DFT results

DFT-r2SCAN run on an extra Nb atom in amorphous Ru50Ta50, relaxed from the largest voids, mean over sites (remark: this method missed its lab check; a learned potential made the glass; other atoms move most in some hops; single hops understate the barrier to diffusion) finished: minimum single-hop barrier = 1.46 eV
DFT-r2SCAN run on diamond cubic Si, B–H defect pair (B_Si–Hᵢ), defect charge of 0 (remark: such values missed their lab check; one k-point can split like atoms by about 0.3 eV; the frozen core may make Si's shifts 10 to 20% too large) finished: initial-state Si 2p core-level binding energy shift relative to the pristine crystal, averaged over 3 atoms at 2.3 Å from the defect center (lower value of 2 inequivalent site types at that distance) = -0.06 eV, initial-state ΔEB(Si 2p) w.r.t. perfect crystal (one atom at r = 2.3 Å from defect center, higher-valued of 2 site types at this r) = 0.75 eV, initial-state chemical shift of the Si 2p binding energy with respect to the defect-free host, averaged over 3 atoms located 3.6 Å from the center of the defect = 0.11 eV, initial-state chemical shift of the Si 2p binding energy with respect to the defect-free host, averaged over 4 atoms located 3.8 Å from the center of the defect = -0.02 eV, initial-state chemical shift of the Si 2p binding energy with respect to the defect-free host, averaged over 3 atoms located 4.1 Å from the center of the defect = -0.09 eV, Si 2p initial-state CLS (binding-energy scale, perfect-crystal reference) of one atom at a distance of 5.6 Å from the defect centre = 0.08 eV
DFT-PBEsol run on AlN(0001) with H₂O on one quarter of the topmost Al atoms and OH on all the others, band of the O-H stretch of hydrogen-bonded OH2 bonded to Al (the 4th highest in wavenumber of 6 such; one mode per cell), cell covering 1.0 square nanometres (remark: the slab has an unscreened polarization field) finished: bond length averaged over the stretching bonds = 1.053 Å
DFT-r2SCAN run on Mo [Im-3m], in uniaxial strain normal to (100), lateral lattice held (remark: past the first instability in r2SCAN) finished: d(Mo–Mo) (most elongated Mo–Mo bond, tensile strain ε = 12%) = 3.530 Å, d(Mo–Mo) (most elongated Mo–Mo bond, tensile strain ε = 15%) = 3.624 Å, d(Mo–Mo) (most elongated Mo–Mo bond, tensile strain ε = 18%) = 3.719 Å, d(Mo–Mo) (most elongated Mo–Mo bond, tensile strain ε = 21%) = 3.813 Å, d(Mo–Mo) (most elongated Mo–Mo bond, tensile strain ε = 24%) = 3.908 Å, d(Mo–Mo) (most elongated Mo–Mo bond, tensile strain ε = 27%) = 4.002 Å
PBE0-D3(BJ)/SMD//B3LYP-D4 run on OH⁻ attack on the germanium model cluster GeH(GeH₃)F-H in water with cleavage of the Ge–H bond, 3 additional explicit H₂O, etchant at 1 mol L⁻¹, associative reaction path (remark: this method missed its lab check; no saddle was found, so a constrained structure stands in for it) finished: G(TS2) − G(separated reactants) for the Ge–H bond-breaking step at 25 °C = 94.3 kJ/mol
LAK on r2SCAN geometries run on am-In₂O₃, In atom (bonded to 5 O; 3.22 Å from the defect) at interstitial H (charge -1; as a hydroxyl; nearest metals In at 2.6 Å, In at 2.7 Å, In at 3.0 Å, In at 3.1 Å and In at 3.2 Å) (remark: such values missed their lab check, which had only other elements; a learned potential made the glass; it may ionize in a larger cell; metals trap two of the electrons, and in HSE06 such forms are almost never as stable as charge +1; includes a lasting rearrangement of the glass) finished: ¹¹⁵In quadrupole coupling C_Q (eQV_zz/h) = 263 MHz
DFT-r2SCAN run on interstitial N at the coincidence interface of NiAl(110) with Si-terminated 3C-SiC(111), one solute atom per 1.16 nm², matched at 10:14 surface cells, rotated by 10.9°, SiC strained by 1.4% and -0.6% (remark: this method missed its lab check; an idealized interface, with no sites tried inside the SiC) finished: change in ideal work of separation per segregant atom, Rice-Wang thermodynamic model, segregant on the NiAl fracture surface (negative if embrittling) = 1.17 eV, ΔW_sep/A, solute on the NiAl fracture surface = 0.16 J m-2
DFT-HSE06 run on (Ca, Nb)-codoped w-GaN with Ca on 33.3% and Nb on 16.7% of cation sites, fully relaxed, single Ga₂₄Ca₁₆Nb₈N₄₈ SQS (remark: not checked against measurements; functionals disagree widely) finished: squared thickness-mode coupling factor k_t² = 0.1 %